Computed values

According to HSE06, K3ReH6 [Fm-3m] (remark: doubtful) has a calculated maximum bandgap in the neighbourhood of the Fermi energy of 1.475 eV.
At the HISS level, Ge2BiInTe5 [P3m1] shows a density of states N(E) averaged over approximately E_F ± 0.4 eV of 0.230 states/eV per atom.
According to HSE06, a Cr substitutional on Al (Cr_Al) in copper aluminum telluride [I-42d, No. 122] (1 in every 8 substituted) has a calculated maximum bandgap in the neighbourhood of the Fermi energy of 1.323 eV, a calculated energy gap between occupied and unoccupied states of 0.000 eV, a net spin magnetic moment per cell of 3 μB and a largest single-site spin moment (m_max) of 3.643 μB. In experiments on undoped CuAlTe2 (I-42d), the band gap is 2.06 eV (approximate).
According to LDA, Ag substituting for Cd in H2CdO2 [Cm] (1 in 6) (remark: doubtful: it includes the strain energy of another functional's geometry) has a ΔE_sub of 2.52 eV.
According to vdW-DF, Fe2MnSnN [P4/mmm] (remark: doubtful: the result may owe much to the strain of another method's geometry) has a density of states N(E) averaged over approximately E_F ± 0.4 eV of 0.941 states/eV per atom, a spin polarisation near the Fermi level of -8.35 % and a largest single-site spin moment (m_max) of 2.102 μB.
According to PBEsol, a neutral vacant F site (Va_F) in tavorite LiCoSO4F (32-site supercell) has a net spin magnetic moment per cell of 11 μB and a largest single-site spin moment (m_max) of 2.462 μB.
At the HSE06 level, TaW3 [Immm] shows a density of states N(E) averaged over approximately E_F ± 0.2 eV of 0.299 states/eV per atom and an average v_F of 8.635 10⁵ m/s.
According to PBEsol, a neutral vacant N site (Va_N) (site 2 of 2) in N6 Sc1 Y2 Zr3 [C2/m, No. 12] (36-atom supercell, elemental reference states) has an E_f of 3.77 eV.
According to rev-vdW-DF2, Se1 Ta2 [P4/nmm, No. 129] has a density of states N(E) averaged over approximately E_F ± 0.4 eV of 0.607 states/eV per atom.
According to evGW0@r2SCAN, B3AlNP3 [Amm2] has a calculated bandgap energy of 1.39 eV.
According to HSE06, NaCu3ZrTe2S2 [Cmm2] has an E_form of -0.80 eV per atom.
At the BEEF-vdW level, a (110) slab of Ti1 V5 (roughly 14 Å in thickness, a {211} face of the cubic parent, outermost vanadium substituted with niobium) shows a density of states N(E) averaged over approximately E_F ± 0.2 eV of 1.470 states/eV per atom.
According to r2SCAN, P substituting for As in Ag2CuAsSe4 [I-4] (1 in 5) has a lattice constant a of 5.967 angstrom, a unit cell dimension c of 10.85 angstrom, a ⟨d⟩ from the doped site to its 4 NNs of 2.259 angstrom and a change in average atomic volume of -0.844 %.
According to r2SCAN+D3(BJ), the (110) surface of MgTiZn2 [Fm-3m] (4.5 Å film) has a density of states N(E) averaged over approximately E_F ± 0.2 eV of 0.959 states/eV per atom.
According to PBEsol, Sc7 Se13 Te1 Y7 [R3, No. 146] has a density of states N(E) averaged over approximately E_F ± 0.4 eV of 0.546 states/eV per atom.
According to SCAN+rVV10, the (110) surface of Au1 La1 Y1 Zn1 [P4mm, No. 99] (t_film = 10.2 Å) has a density of states N(E) averaged over approximately E_F ± 0.2 eV of 0.729 states/eV per atom.
According to LDA, the (010) surface of Ca2Zn3Al [Cm] (4.5 Å film) has a calculated bandgap energy of 0.00 eV.
According to r2SCAN, a W substitutional on Zn (W_Zn) in LiNbO3-type zinc metastannate [R3c, No. 161] (1 in every 8 substituted) has a ΔE_sub of 2.93 eV.
At the PBEsol level, the (11-20) surface of Ag1 Al4 Cu1 [P3m1, No. 156] (t_film = 5.7 Å) (remark: doubtful: the cells may differ in a second way, such as a distortion that only some of them made, so their differences needn't come from the stated change) shows a density of states N(E) averaged over approximately E_F ± 0.2 eV of 0.332 states/eV per atom.
According to LDA, Sb substituting for Se (next to 2 Ba, 1 Ca and 3 Sr) in BaSr2CaSe4 [P2/m] (1 in 16) has a net spin magnetic moment per cell of 0.998 μB and a largest single-site spin moment (m_max) of 0.257 μB.
According to r2SCAN, neutral Al on the Ga site (Al_Ga) (site 2 of 4) in Al1 Ga2 P1 Sb2 [P1, No. 1] (36-site supercell) has a calculated maximum bandgap in the neighbourhood of the Fermi energy of 0.628 eV and a calculated energy gap between occupied and unoccupied states of 0.628 eV.
According to HSE06, a Pb substitutional on P (Pb_P) (site 1 of 2) in calcium monophosphide [P-62m, No. 189] (1 in every 18 substituted) (remark: doubtful: the run may have ended in a false, metastable or unconverged electronic or spin state) has a calculated energy gap between occupied and unoccupied states of 0.000 eV, a net spin magnetic moment per cell of 0.500 μB and a largest single-site spin moment (m_max) of 0.079 μB.
At the TM level, the (010) surface of strontium titanium oxide [P2_1/m, No. 11] (t_film = 7.7 Å) (remark: doubtful: it includes the strain energy of another functional's geometry) shows a surface energy per unit area of 0.87 J m⁻².
According to optB86b-vdW, Al5 V4 [I4/mmm, No. 139] has a density of states N(E) averaged over approximately E_F ± 0.4 eV of 0.736 states/eV per atom.